With PBE0-D3(BJ)//ωB97X-D3(BJ), we obtain for the gas-phase dissociative ionization e⁻ + GeMe2(vinyl) → GeMe2⁺ + C2H3 + 2 e⁻ (remark: not checked against measurements) a 0 K thermochemical threshold energy of 10.25 eV.
With B2GP-PLYP-D3(BJ)//ωB97X-D3(BJ), we obtain for electron-attachment-induced SiH3 loss from gas-phase Se(SiH3)2 giving Se(SiH3)⁻ (remark: not checked against measurements) a 0 K thermochemical threshold energy of 0.67 eV.
Calculations on the F-loss channel forming SF4Cl⁻ in DEA to gaseous SF5Cl with CCSD(T)//ωB97X-D3(BJ) (remark: not checked against measurements) yield a 0 K thermochemical threshold energy of -0.31 eV.
Calculations on the gas-phase ion-pair formation e⁻ + Zn(OEt) → Zn⁺ + OEt⁻ + e⁻ with PBE0-D3(BJ)//ωB97X-D3(BJ) (remark: not checked against measurements) yield a 0 K thermochemical threshold energy of 8.92 eV.
Calculations on the Br-loss channel forming SbH⁻ in DEA to gaseous SbHBr with r²SCAN-D4//ωB97X-D3(BJ) (remark: not checked against measurements) yield a 0 K thermochemical threshold energy of 1.47 eV.
Calculations on Br-atom loss on electron ionization of gaseous WClBr4 (products: WClBr3⁺ + Br + 2 e⁻) with ωB97M-V//ωB97X-D3(BJ) (remark: not checked against measurements) yield a 0 K thermochemical threshold energy of 9.89 eV.
Calculations on the gas-phase dissociative ionization e⁻ + Ru(C2H4)(CO)3 → Ru(C2H4)(CO)2⁺ + CO + 2 e⁻ with B2GP-PLYP-D3(BJ)//ωB97X-D3(BJ) (remark: not checked against measurements) yield a 0 K thermochemical threshold energy of 9.23 eV.
With r²SCAN-D4//ωB97X-D3(BJ), we obtain for the gas-phase dissociative ionization e⁻ + HfCp(OMe)3 → Hf(OMe)3⁺ + Cp + 2 e⁻ (remark: not checked against measurements) a 0 K thermochemical threshold energy of 9.96 eV.
With ωB97M-V//ωB97X-D3(BJ), we obtain for F⁻ formation from gaseous SiFBr2 by electron-induced ion-pair dissociation, leaving SiBr2⁺ (remark: not checked against measurements) a 0 K thermochemical threshold energy of 10.44 eV.
Calculations on the gas-phase electron-impact dissociative ionization BHCl + e⁻ → H⁺ + BCl + 2e⁻ with ωB97M-V//ωB97X-D3(BJ) (remark: not checked against measurements) yield a 0 K thermochemical threshold energy of 16.05 eV.
With ωB97M-V//ωB97X-D3(BJ), we obtain for the gas-phase dissociative electron attachment e⁻ + VO(OH) → VO⁻ + OH (remark: not checked against measurements) a 0 K thermochemical threshold energy of 3.42 eV.
With PBE0-D3(BJ)//ωB97X-D3(BJ), we obtain for the gas-phase dissociative electron attachment e⁻ + MoO2Cl(OEt) → MoO2Cl⁻ + OEt (remark: not checked against measurements; a ground state's spin is unsure; a structure keeps a stray imaginary mode) a 0 K thermochemical threshold energy of 1.59 eV.
With r²SCAN-D4//ωB97X-D3(BJ), we obtain for the gas-phase dissociative ionization e⁻ + SnCl2(NEt2) → SnCl2⁺ + NEt2 + 2 e⁻ (remark: not checked against measurements) a 0 K thermochemical threshold energy of 10.90 eV.
With r²SCAN-D4//ωB97X-D3(BJ), we obtain for the gas-phase dissociative electron attachment e⁻ + AlMe2(CH2tBu) → AlMe(CH2tBu)⁻ + CH3 (remark: not checked against measurements) a 0 K thermochemical threshold energy of 2.40 eV.
With B2GP-PLYP-D3(BJ)//ωB97X-D3(BJ), we obtain for the gas-phase dissociative ionization e⁻ + WClBr3 → WClBr2⁺ + Br + 2 e⁻ (remark: not checked against measurements; a ground state's spin is unsure) a 0 K thermochemical threshold energy of 11.35 eV.
With ωB97M-V//ωB97X-D3(BJ), we obtain for the gas-phase dissociative ionization e⁻ + AsH2(NEt2) → AsH2⁺ + NEt2 + 2 e⁻ (remark: not checked against measurements) a 0 K thermochemical threshold energy of 11.49 eV.
Calculations on Cl⁻ formation from gaseous InCl3(PH3) by electron-induced ion-pair dissociation, leaving InCl2(PH3)⁺ with ωB97M-V//ωB97X-D3(BJ) (remark: not checked against measurements) yield a 0 K thermochemical threshold energy of 7.34 eV.
With CCSD(T)//ωB97X-D3(BJ), we obtain for the gas-phase electron-impact dissociative ionization CoHF2 + e⁻ → H⁺ + CoF2 + 2e⁻ (remark: not checked against measurements; spin-contaminated) a 0 K thermochemical threshold energy of 14.91 eV.
With PBE0-D3(BJ)//ωB97X-D3(BJ), we obtain for the gas-phase dissociative ionization e⁻ + AlMe3(OH2) → AlMe2(OH2)⁺ + CH3 + 2 e⁻ (remark: not checked against measurements) a 0 K thermochemical threshold energy of 8.53 eV.
Calculations on the Ni(OAc) + rearranged OAc⁺ + 2e⁻ channel in the electron ionization of gas-phase Ni(OAc)2 with ωB97M-V//ωB97X-D3(BJ) (remark: not checked against measurements; a ground state's spin is unsure) yield a 0 K thermochemical threshold energy of 11.82 eV.
With CCSD(T)//ωB97X-D3(BJ), we obtain for the gas-phase dissociative ionization e⁻ + tBuSH → tBu + SH⁺ + 2 e⁻ (parent molecule: tert-butanethiol) (remark: not checked against measurements) a 0 K thermochemical threshold energy of 13.42 eV.
With r²SCAN-D4//ωB97X-D3(BJ), we obtain for the gas-phase dissociative electron attachment e⁻ + BiI → Bi⁻ + I (remark: not checked against measurements) a 0 K thermochemical threshold energy of 1.08 eV.
With r²SCAN-D4//ωB97X-D3(BJ), we obtain for the gas-phase ion-pair formation e⁻ + Cu(nacnac)(CO) → Cu(CO)⁻ (as loosely held pieces) + nacnac⁺ (rearranged) + e⁻ (nacnac: N,N'-dimethyl-2,4-pentanediiminato) (remark: not checked against measurements; a ground state's spin is unsure) a 0 K thermochemical threshold energy of 8.70 eV.
With B2GP-PLYP-D3(BJ)//ωB97X-D3(BJ), we obtain for the gas-phase dissociative electron attachment e⁻ + HfCl4(NCMe) → HfCl3(NCMe)⁻ + Cl (NCMe: acetonitrile) (remark: not checked against measurements) a 0 K thermochemical threshold energy of 3.13 eV.
Calculations on the gas-phase dissociative ionization e⁻ + Ta(NtBu)(NMe2)2 → Ta(NtBu)(NMe2)⁺ + NMe2 + 2 e⁻ with B2GP-PLYP-D3(BJ)//ωB97X-D3(BJ) (remark: not checked against measurements) yield a 0 K thermochemical threshold energy of 9.89 eV.
Calculations on the gas-phase dissociative ionization e⁻ + Hf(SiMe3)Cl3 → Hf(SiMe3)Cl2 + Cl⁺ + 2 e⁻ with ωB97M-V//ωB97X-D3(BJ) (remark: not checked against measurements) yield a 0 K thermochemical threshold energy of 18.52 eV.
Calculations on the gas-phase electron-impact dissociative ionization SiH2(C2H4) + e⁻ → C2H4⁺ + SiH2 + 2e⁻ with CCSD(T)//ωB97X-D3(BJ) (remark: not checked against measurements) yield a 0 K thermochemical threshold energy of 12.32 eV.
Calculations on the gas-phase dissociative electron attachment e⁻ + SnMe3(NHtBu) → SnMe3 + NHtBu⁻ with PBE0-D3(BJ)//ωB97X-D3(BJ) (remark: not checked against measurements) yield a 0 K thermochemical threshold energy of 2.31 eV.
With CCSD(T)//ωB97X-D3(BJ), we obtain for the dipolar dissociation (DD) channel e⁻ + Te(SH)2 → [SH]⁻ + [Te(SH)]⁺ + e⁻ (gas phase) (remark: not checked against measurements; a ground state's spin is unsure) a 0 K thermochemical threshold energy of 8.40 eV.
With r²SCAN-D4//ωB97X-D3(BJ), we obtain for the gas-phase dissociative ionization e⁻ + ZnEt(NCO) → Zn(NCO)⁺ + C2H5 + 2 e⁻ (remark: not checked against measurements) a 0 K thermochemical threshold energy of 11.87 eV.
With B2GP-PLYP-D3(BJ)//ωB97X-D3(BJ), we obtain for the gas-phase dissociative electron attachment e⁻ + Te(iPr)F → Te(iPr) + F⁻ (remark: not checked against measurements; a structure keeps a stray imaginary mode) a 0 K thermochemical threshold energy of 0.17 eV.
With CCSD(T)//ωB97X-D3(BJ), we obtain for the F-loss channel forming ZnF⁻ in DEA to gaseous ZnF2 (remark: not checked against measurements) a 0 K thermochemical threshold energy of 3.30 eV.